Computed values

Within CHGNet 0.3.0+D3(BJ) (machine-learned potential), an atomically thin sheet of rhombohedral SiP (silicon monophosphide) [R3m, rhombohedral] (1L) is found to have a cleavage energy E$_{cl}$ of 0.31 J m-2.

a tetragonal AlZn$_{2}$MgCa(100) slab [I$\bar{4}$m2, tetragonal] (10.5 Å thin film) was studied in DFT-LDA (remark: doubtful: it includes the strain energy of another functional's geometry), where its E$_{surf}$ equals 1.02 J m-2.

Within r²SCANh, W substituting for Ge (WGe) (site 2 of 2) in orthorhombic GeS$_{2}$ (germanium disulphide) [Fdd2, orthorhombic] (substituted fraction x = 1/12) (remark: doubtful) is found to have a calculated largest energy gap near the Fermi level of 1.220 eV. Measurements on undoped GeS2 (phase not stated) find a band gap of 3.4 eV.

Within GGA-PBEsol, Te substituting for S (TeS) in orthorhombic AgPS [Pnma, orthorhombic] (substituted fraction x = 1/8) is found to have a substitution energy E$_{sub}$ of 0.79 eV.

Hf2Zr2NbS10 [P-3m1] was studied in r²SCAN+D3(BJ), where its length of lattice vector a equals 3.598 Å and its lattice constant c equals 29.27 Å.

A neutral Pb interstitial in Pb7SSe2Te4 [P1] (28-atom cell, from the pure elements) was studied in HSE (remark: doubtful: it includes the strain energy of another functional's geometry), where its E$_{form}$ equals 2.72 eV.

B substituting for C (BC) (site 1 of 2) in monoclinic GeSiC [Cm, monoclinic] (substituted fraction x = 1/12) was studied in HSE, where its substitution energy E$_{sub}$ equals -1.30 eV.

Within r²SCAN+SOC, the (101) surface of Sc5Au4In [P4/mmm] (9.9 Å film) is found to have an E$_{vac}$ − E$_{F}$ of 3.79 eV.